Simulation summary

AlHf4C2Se [P-6m2, no. 187], neutral selenium-on-carbon antisite (SeC), 32-atom cell
functional: SCAN
density of states within about 0.4 eV of the Fermi level: 0.260 states/eV per atom

W-Ru-Zn compound WRu2Zn [Fm-3m, no. 225], neutral zinc monovacancy (VZn), 32-atom cell
functional: PBEsol
density of states within about 0.4 eV of the Fermi level: 0.362 states/eV per atom

Pd-Bi compound Pd3Bi [Pmma, no. 51], neutral bismuth monovacancy (VBi) (site 1 of 2), 32-atom cell
functional: r²SCAN+SOC
density of states within about 0.4 eV of the Fermi level: 0.566 states/eV per atom

Ru5Si3 [Pbam], Ge substituting for Si (8-fold site), 1 in 12
functional: r2SCAN
density of states within about 0.4 eV of the Fermi level: 0.735 states/eV per atom

Zr-Cr-Al compound ZrCr2Al4 [I4/mmm, no. 139], neutral aluminum-on-chromium antisite (AlCr), 28-atom cell
functional: HSEsol
density of states within about 0.4 eV of the Fermi level: 0.452 states/eV per atom

yttrium palladium gold boride YPd3AuB [P-31m, no. 162], neutral palladium-on-yttrium antisite (PdY) (18-fold site), 36-atom cell
functional: r²SCAN+SOC
density of states within about 0.4 eV of the Fermi level: 0.333 states/eV per atom

Fe-Zn compound Fe8Zn [I4/mmm, no. 139], neutral zinc-on-iron antisite (ZnFe) (14-fold site), 27-atom cell
functional: HISS
density of states within about 0.4 eV of the Fermi level: 0.287 states/eV per atom
spin polarisation near the Fermi level: -39.73 %
net spin moment of the cell: 63.17 μB
largest spin moment on one atom: 3.000 μB

Cr2FeRhN [P4/mmm], neutral Fe vacancy, 30-atom cell
functional: r2SCAN
density of states within about 0.4 eV of the Fermi level: 0.895 states/eV per atom
spin polarisation near the Fermi level: 7.45 %
net spin moment of the cell: 43.97 μB
largest spin moment on one atom: 3.052 μB

Pt5GaAs [P4/mmm], neutral Pt-on-As antisite, 28-atom cell
functional: HISS
density of states within about 0.4 eV of the Fermi level: 0.372 states/eV per atom

NbZr3Si4C8 [Pm, no. 6]
functional: r2SCAN
density of states within about 0.4 eV of the Fermi level: 0.215 states/eV per atom

iridium nickel silicide IrNiSi [F-43m, no. 216], zinc substituting for silicon (ZnSi), 1 in 8
functional: HSE06
density of states within about 0.4 eV of the Fermi level: 0.377 states/eV per atom

Ta2Co [I4/mcm], Mg substituting for Co, 1 in 8
functional: r2SCAN
density of states within about 0.4 eV of the Fermi level: 0.908 states/eV per atom

V-Co-Rh compound V6CoRh [Pm-3, no. 200]
functional: MS0
density of states within about 0.4 eV of the Fermi level: 0.871 states/eV per atom

zinc vanadium oxide Zn2VO4 [Imma, no. 74], indium substituting for zinc (In_Zn) (6-fold site), 1 in 8
functional: PBEsol
density of states within about 0.4 eV of the Fermi level: 0.377 states/eV per atom
spin polarisation near the Fermi level: 84.86 %
net spin moment of the cell: 4.982 μB
largest spin moment on one atom: 1.002 μB

titanium iridium silicide TiIrSi [Pnma, no. 62]
functional: r²SCAN+D3(BJ)-ATM
remark: doubtful: the average over energy may be far from the value at the Fermi level itself, and can even change the other way
density of states within about 0.4 eV of the Fermi level: 0.604 states/eV per atom

Y-Rh compound Y7Rh3 [P6_3mc, no. 186], neutral oxygen interstitial (O_i), 40-atom cell
functional: PBEsol
density of states within about 0.4 eV of the Fermi level: 1.014 states/eV per atom